DFT results

A C atom (in CH3O; bonded to 3 H and O) of reacted HCHO (turned into CH3O (with H from the slab, on Si)) on Si(100)-(2×1) with the dangling bond of every dimer atom saturated by one H (coverage = 0.85/nm2) was studied in r²SCAN ΔSCF on r²SCAN+rVV10 geometries (remark: other products may be lower), where its E_B(C 1s) (adsorbate-free surface E_vac = 0, calibrated to one experimental line) equals 290.90 eV. MoO2Cl2 adsorbed on a full inhibitor layer of bis(dimethylamino)dimethylsilane (bound by SiMe2(NMe2)2 + H* → SiC4H12N* + C2H7N; 0.7 per nm²) on methylated amorphous SiO2 (a model of SiOCH), with 2.8 Si-CH3 and 1.4 OH per nm² (1.45 nm² cell) was studied in r²SCAN+rVV10 (remark: one patch of a glass that a learned potential made; the slab may have a lower form), where its closest approach of the molecule's Mo to any surface H atom equals 3.12 Å, its precursor Mo height above the top non-hydrogen atom of the undisturbed layer equals -1.1 Å and its total Bader charge of the adsorbed molecule equals -0.01 e. the gas-phase oxidative addition Rh(acac)(CO) + SiH2Cl2 → Rh(SiH2Cl)(acac)Cl(CO) (acac: acetylacetonate) was studied in PW6B95-D3(BJ)//ωB97X-D3(BJ) (remark: the same calculation in ωB97M-V missed its lab check on activation energies), where its enthalpy of the singlet transition state for step 2 of 2 relative to the separated reactants at 298 K equals -89.0 kJ mol⁻¹. Ge on Al's site in α-AlF3 [R-3c] (with the pure elements as reservoirs) was studied in rev-vdW-DF2 with HSE06 band edges (remark: not checked against measurements), where its defect formation energy with E_F halfway between the VBM and CBM equals 6.09 eV and its defect charge state q (E_F at midgap) equals 1 e. nitrogen substituting for oxygen in amorphous indium gallium zinc oxide (In:Ga:Zn = 2:1:1) (on a host O site, original nearest neighbours Zn (1.99 Å), Zn (2.02 Å), In (2.15 Å) and In (2.17 Å)) was studied in HISS (remark: a learned potential made the glass; not checked against measurements, and a related check on crystals missed; a single hole may be bound too weakly; one site in one model), where its E_CBM - E(+1/0) equals 2.11 eV, its E_CBM - E(0/−1) equals 1.34 eV, its E(+1/0) - E_VBM equals 1.14 eV and its E(0/−1) - E_VBM equals 1.90 eV. the CH2CH2CH2CH2CHCH ring adsorbed on Ir(211) was studied in rev-vdW-DF2, where its adsorption zero-point energy difference, adsorbed minus free state equals -0.03 eV, its sum of net atomic Bader charges over the adsorbate equals -0.04 e, its ΔΦ upon adsorption (1 adsorbate per 1.09 nm²) equals -0.82 eV and its top harmonic vibrational frequency of the adsorbed species equals 3010 cm-1. rock salt Ga0.75Sc0.25N with compensating vacancies on 4.17% of the cation sites and compensating vacancies on 4.17% of the N sites (no applied stress, one SQS realization with cell contents Ga34Sc12N46) was studied in DFT-LDA (remark: the same calculation in r2SCAN+rVV10 missed its lab check), where its ΔE vs. wurtzite (B4) equals 324.8 meV per formula unit. A Ga atom (bonded to 4 O at 1.83 to 1.91 Å) in non-crystalline InGaZnO4 formed by cooling at 3 kelvin per picosecond (quenched structure 3, no defects) was studied in r2SCAN meta-GGA (remark: such values missed their lab check; a learned potential made the glass), where its NQCC C_Q for Ga-71 equals -10.6 MHz and its η_Q equals 0.89.